Calculated properties

NaAg3HfS4 (P-43m), neutral Ag-on-S antisite, 36-atom cell
functional: SCAN+rVV10
total spin moment per cell: 0.996 Bohr magnetons
maximum local spin moment: 0.196 Bohr magnetons

LiMgN (F-43m), neutral N vacancy, 48-atom cell
functional: r2SCAN+rVV10
remark: doubtful: the moment doesn't fit the electron count, so bands are partly filled on this k-mesh
total spin moment per cell: 0.782 Bohr magnetons
maximum local spin moment: 0.011 Bohr magnetons

calcium hafnium thorium bromide (Ca2HfThBr12) (Pmm2), neutral missing Br atom (site 8 of 8), supercell of 32 atoms
functional: r2SCAN+rVV10
total spin moment per cell: 0.999 Bohr magnetons
maximum local spin moment: 0.227 Bohr magnetons

tetragonal strontium tungsten oxide, Lu on the Sr site, 25% Lu-doped
functional: r2SCAN+rVV10
total spin moment per cell: 1 Bohr magnetons

molybdic anhydride (Pnna), neutral F interstitial defect, supercell of 32 atoms
functional: r²SCAN
remark: doubtful
total spin moment per cell: 0.334 Bohr magnetons
maximum local spin moment: 0.045 Bohr magnetons

Mn2GeI6 (P-31m), neutral Cu interstitial defect, supercell of 27 atoms
functional: r2SCAN+rVV10
remark: not the ground state
total spin moment per cell: 29 Bohr magnetons
maximum local spin moment: 4.611 Bohr magnetons

Zr2TiS4Se2 (Cm), neutral missing S atom (site 4 of 4), supercell of 36 atoms
functional: LDA
total spin moment per cell: 0.000 Bohr magnetons
maximum local spin moment: 0.000 Bohr magnetons

Ag2B2MnO6 (R-3), Al on the B site, site fraction 1/8
functional: OFR2
total spin moment per cell: 12 Bohr magnetons
maximum local spin moment: 2.770 Bohr magnetons

orthorhombic perovskite strontium zirconium trioxide (Pnma), Ge on the O site (site 1 of 2), site fraction 1/24
functional: PBEsol
total spin moment per cell: 2 Bohr magnetons
maximum local spin moment: 0.668 Bohr magnetons

lutetium tantalum niobium oxide (Lu2TaNbO8) (P2), neutral missing Lu atom (site 2 of 2), supercell of 24 atoms
functional: r²SCAN
total spin moment per cell: 3 Bohr magnetons
maximum local spin moment: 0.510 Bohr magnetons

PtSe2Br2, neutral Se-on-Br antisite defect in a sheet, supercell of 20 atoms
functional: r2SCAN+rVV10
total spin moment per cell: 1 Bohr magnetons
maximum local spin moment: 0.529 Bohr magnetons

intermetallic TiMnIrSn (F-43m), neutral Ir-on-Mn antisite defect, supercell of 32 atoms
functional: HSE06
remark: doubtful
total spin moment per cell: 2 Bohr magnetons

rubidium lithium chromium bromide (Rb2LiCrBr6) (P-3m1), Na on the Rb site, site fraction 1/6
functional: r²SCAN
total spin moment per cell: 9 Bohr magnetons
maximum local spin moment: 2.955 Bohr magnetons

Ba3Si2As4 (C2/c), Pb substituting for As (next to 2 Si), 1 in 16
functional: PBEsol
total spin moment per cell: 1 Bohr magnetons
maximum local spin moment: 0.192 Bohr magnetons

Sr2CaMoO6 (P21/c), Ag substituting for Ca, 1 in 4
functional: GAM
total spin moment per cell: 1.001 Bohr magnetons
maximum local spin moment: 0.347 Bohr magnetons

scandium aluminum nitride (Sc4Al3N7) (R3m), C on the N site (site 2 of 7), 14.3% C-doped
functional: LDA
remark: doubtful
total spin moment per cell: 0.077 Bohr magnetons
maximum local spin moment: 0.058 Bohr magnetons

magnesium iridium indium oxide (Mg2IrInO6) (R3), neutral Ir interstitial, supercell of 40 atoms
functional: TASK
remark: not the ground state
total spin moment per cell: 3 Bohr magnetons
maximum local spin moment: 0.745 Bohr magnetons

calcium ruthenium silver oxide (Ca2RuAg3O6) (C2/m), Cd on the Ag site (3-fold site), site fraction 1/9
functional: r2SCAN0
remark: not the ground state
total spin moment per cell: 8 Bohr magnetons
maximum local spin moment: 1.974 Bohr magnetons

clinopyroxene magnesium metagermanate, Au on the Mg site (site 2 of 2), 12.5% Au-doped
functional: r²SCAN
total spin moment per cell: 1 Bohr magnetons
maximum local spin moment: 0.521 Bohr magnetons

tungsten aluminum oxide (WAlO4) (C2/m), vanadium on the W site, site fraction 1/6
functional: r2SCAN+D3(BJ)-ATM
total spin moment per cell: 1 Bohr magnetons
maximum local spin moment: 0.817 Bohr magnetons

wolframite-type gallium orthotantalate, Na on the Ta site, site fraction 1/8
functional: LDA
total spin moment per cell: 4 Bohr magnetons
maximum local spin moment: 0.703 Bohr magnetons

FeAg3F7 (Cmmm), neutral F vacancy (4-fold site), 33-atom cell
functional: r2SCAN+rVV10
remark: not the ground state
total spin moment per cell: 13 Bohr magnetons
maximum local spin moment: 4.136 Bohr magnetons

Rb2AsH (Cmcm), Sr substituting for Rb, 1 in 16
functional: PBEsol
remark: doubtful: the moment doesn't fit the electron count, so bands are partly filled on this k-mesh
total spin moment per cell: 0.750 Bohr magnetons
maximum local spin moment: 0.016 Bohr magnetons

Pb8SSe6Te (Cmmm), Sb on the Se site (site 2 of 2), site fraction 1/12
functional: r²SCAN
remark: doubtful
total spin moment per cell: 0.334 Bohr magnetons
maximum local spin moment: 0.107 Bohr magnetons

8H-carborundum, Pd on the Si site (site 1 of 4), 12.5% Pd-doped
functional: HSE06
remark: doubtful
total spin moment per cell: 0.082 Bohr magnetons

intermetallic Fe5Sn (P-3m1), neutral Sn-on-Fe antisite defect (next to 8 Fe and 3 Sn), supercell of 36 atoms
functional: AM05
remark: doubtful
total spin moment per cell: 65.28 Bohr magnetons

HfZr3S4Se4 (P3), Sb on the S site (next to 1 Hf and 2 Zr), site fraction 1/12
functional: rVV10
remark: doubtful
total spin moment per cell: 0.241 Bohr magnetons
maximum local spin moment: 0.053 Bohr magnetons

α-cristobalite BeF2 (P41212), neutral F vacancy, 48-atom cell
functional: r²SCAN
total spin moment per cell: 1 Bohr magnetons
maximum local spin moment: 0.067 Bohr magnetons

Pb7S3SeTe3 (Cm), neutral Pb-on-S antisite defect (site 3 of 3), supercell of 42 atoms
functional: r²SCAN
total spin moment per cell: 2 Bohr magnetons
maximum local spin moment: 0.493 Bohr magnetons

HfNbMn2 (Fm-3m), neutral Mn-on-Hf antisite, 32-atom cell
functional: r²SCAN
remark: doubtful
total spin moment per cell: 12.88 Bohr magnetons

scheelite-type LuVO4 (I41/a), Sr substituting for V, 1 in 8
functional: r²SCAN
total spin moment per cell: 3 Bohr magnetons
maximum local spin moment: 0.511 Bohr magnetons

Ga4Al2N5P (Cm), C substituting for P, 1 in 6
functional: PBEsol
remark: doubtful
total spin moment per cell: 0.333 Bohr magnetons
maximum local spin moment: 0.096 Bohr magnetons